Simulation summary

With HSE, we obtain for monoclinic As4CdIn4Se in Cm (carriers: holes) a m_h* in the lightest direction (HSE06) of 0.43 m₀, a HSE06 hole effective mass along the heaviest direction of 0.62 m₀, an assured hole density-of-states effective mass (HSE06) of 0.54 m₀, a hole Fermi surface complexity factor (HSE06) of 1.0, an assured hole Fermi surface complexity factor (HSE06) of 1.0 and a HSE06 minimum direct VB1–VB2 splitting near the VBM of 0.04 eV.
Calculations on monoclinic As2BaP in C2/m (carriers: holes) with HSE yield a m_h* in the lightest direction (HSE06) of 0.15 m₀, a HSE06 hole effective mass along the heaviest direction of 5.23 m₀, an assured hole density-of-states effective mass (HSE06) of 0.54 m₀, a hole Fermi surface complexity factor (HSE06) of 2.6, an assured hole Fermi surface complexity factor (HSE06) of 2.6 and a HSE06 minimum direct VB1–VB2 splitting near the VBM of 1.46 eV.
Calculations on orthorhombic FeNdO3 in Pnma (carriers: holes) with HSE (remark: without spin-orbit coupling) yield a m_h* in the lightest direction (HSE06) of 1.17 m₀, a HSE06 hole effective mass along the heaviest direction of 1.87 m₀, an assured hole density-of-states effective mass (HSE06) of 1.81 m₀, a hole Fermi surface complexity factor (HSE06) of 1.5, an assured hole Fermi surface complexity factor (HSE06) of 1.5 and a HSE06 minimum direct VB1–VB2 splitting near the VBM of 0.00 eV.
Calculations on orthorhombic MgO5Sn2 in Cmcm (carriers: holes) with HSE yield a m_h* in the lightest direction (HSE06) of 0.63 m₀, a HSE06 hole effective mass along the heaviest direction of 14.77 m₀, an assured hole density-of-states effective mass (HSE06) of 3.73 m₀, a hole Fermi surface complexity factor (HSE06) of 4.4, an assured hole Fermi surface complexity factor (HSE06) of 4.2 and a HSE06 minimum direct VB1–VB2 splitting near the VBM of 0.19 eV.
With HSE, we obtain for orthorhombic CdGaSbTe in Pmn21 (carriers: holes) a m_h* in the lightest direction (HSE06) of 0.15 m₀, a HSE06 hole effective mass along the heaviest direction of 0.75 m₀, an assured hole density-of-states effective mass (HSE06) of 0.30 m₀, a hole Fermi surface complexity factor (HSE06) of 1.1, an assured hole Fermi surface complexity factor (HSE06) of 1.1 and a HSE06 minimum direct VB1–VB2 splitting near the VBM of 0.06 eV.
Calculations on monoclinic ordered Hg0.5Cd0.5O in C2/m (carriers: both) with HSE yield a m_h* in the lightest direction (HSE06) of 0.91 m₀, a HSE06 hole effective mass along the heaviest direction of 3.47 m₀, an assured hole density-of-states effective mass (HSE06) of 1.70 m₀, a hole Fermi surface complexity factor (HSE06) of 3.7, an assured hole Fermi surface complexity factor (HSE06) of 2.0 and a HSE06 minimum direct VB1–VB2 splitting near the VBM of 0.08 eV.
With HSE, we obtain for Hg2BeTe3 in Cc (carriers: holes) a m_h* in the lightest direction (HSE06) of 0.33 m₀, a HSE06 hole effective mass along the heaviest direction of 0.52 m₀, an assured hole density-of-states effective mass (HSE06) of 0.48 m₀, a hole Fermi surface complexity factor (HSE06) of 1.2, an assured hole Fermi surface complexity factor (HSE06) of 1.2 and a HSE06 minimum direct VB1–VB2 splitting near the VBM of 0.04 eV.
With HSE, we obtain for monoclinic Ag3STe in P21/c (carriers: holes) a m_h* in the lightest direction (HSE06) of 0.27 m₀, a HSE06 hole effective mass along the heaviest direction of 1.49 m₀, an assured hole density-of-states effective mass (HSE06) of 0.60 m₀, a hole Fermi surface complexity factor (HSE06) of 1.3, an assured hole Fermi surface complexity factor (HSE06) of 1.3 and a HSE06 minimum direct VB1–VB2 splitting near the VBM of 0.38 eV.
With HSE, we obtain for Tl2Te3 in C2/c (carriers: holes) a m_h* in the lightest direction (HSE06) of 0.26 m₀, a HSE06 hole effective mass along the heaviest direction of 0.81 m₀, an assured hole density-of-states effective mass (HSE06) of 0.79 m₀, a hole Fermi surface complexity factor (HSE06) of 2.3, an assured hole Fermi surface complexity factor (HSE06) of 2.3 and a HSE06 minimum direct VB1–VB2 splitting near the VBM of 0.26 eV.
Calculations on monoclinic AlIn2P3 in Cc (carriers: holes) with HSE yield a m_h* in the lightest direction (HSE06) of 0.57 m₀, a HSE06 hole effective mass along the heaviest direction of 0.64 m₀, an assured hole density-of-states effective mass (HSE06) of 0.88 m₀, a hole Fermi surface complexity factor (HSE06) of 1.7, an assured hole Fermi surface complexity factor (HSE06) of 1.7 and a HSE06 minimum direct VB1–VB2 splitting near the VBM of 0.02 eV.